First-principles data

monoclinic Tl2W9Si16 in C2, middle pair by SCAN+rVV10 (remark: doubtful: it includes the strain energy of another functional's geometry) => binding energy Eb of the defect pair (negative for attraction) -0.463 eV
monoclinic In2Cu7FeMg2 in P21, middle pair by r2SCAN (remark: doubtful) => binding energy Eb of the defect pair (negative for attraction) -0.052 eV
monoclinic ReMg7C12 in Cm, far configuration by r2SCAN (remark: doubtful) => binding energy Eb of the defect pair (negative for attraction) -2.020 eV
triclinic Mg2Ca7SN5 in P1, dopants close together by MACE-MPA-0+D3(BJ) (machine-learned potential) (remark: doubtful: the cells may differ in a second way, such as a distortion that only some of them made, so their differences needn't come from the stated change) => binding energy Eb of the defect pair (negative for attraction) 0.529 eV
orthorhombic CuZn7Zr8 in Cmmm, middle pair by PBEsol (remark: doubtful) => binding energy Eb of the defect pair (negative for attraction) 0.019 eV
Mg11AuZn2Ga2 in P1, close pair by r2SCAN (remark: doubtful: the reference from which the result counts may be unsound) => binding energy Eb of the defect pair (negative for attraction) -0.299 eV
orthorhombic TaSr7O8 in Fmm2, dopants close together by r2SCAN (remark: doubtful: it includes the strain energy of another functional's geometry) => binding energy Eb of the defect pair (negative for attraction) -1.512 eV
monoclinic ordered In0.25Al0.125Ga0.625As0.75Sb0.25 in Pm, dopants close together by r2SCAN => binding energy Eb of the defect pair (negative for attraction) -0.006 eV
triclinic ordered Cd1.5Zn6.5AuSe6Te3 in P1, far configuration by r2SCAN (remark: doubtful: the reference from which the result counts may be unsound) => binding energy Eb of the defect pair (negative for attraction) -0.001 eV
monoclinic Ga5CdIn2Se6S2 in Cm, far configuration by SevenNet-l3i5 (machine-learned potential) (remark: doubtful: it includes the strain energy of another functional's geometry) => binding energy Eb of the defect pair (negative for attraction) 0.185 eV
trigonal Zn7AlCd4S12 in P3m1, middle pair by BEEF-vdW (remark: doubtful: it includes the strain energy of another functional's geometry) => binding energy Eb of the defect pair (negative for attraction) 0.162 eV
Sn3Bi12S19Cl2 in Cm, middle pair by r2SCAN+rVV10 (remark: doubtful) => binding energy Eb of the defect pair (negative for attraction) 0.554 eV
monoclinic Ga7SeN8 in Cm, far configuration by HSE12s (remark: doubtful: it includes the strain energy of another functional's geometry) => binding energy Eb of the defect pair (negative for attraction) -1.085 eV
Ta2Mo2SSe6I in Cm, middle pair by PET-OMat-S (machine-learned potential) (remark: doubtful: it includes the strain energy of another functional's geometry) => binding energy Eb of the defect pair (negative for attraction) 0.221 eV
triclinic Ga5NbSe9 in P1, middle pair by PBEsol0 (remark: doubtful: it includes the strain energy of another functional's geometry) => binding energy Eb of the defect pair (negative for attraction) -0.026 eV
Hg7BiO8 in P1, middle pair by r2SCAN (remark: doubtful: it includes the strain energy of another functional's geometry) => binding energy Eb of the defect pair (negative for attraction) -0.716 eV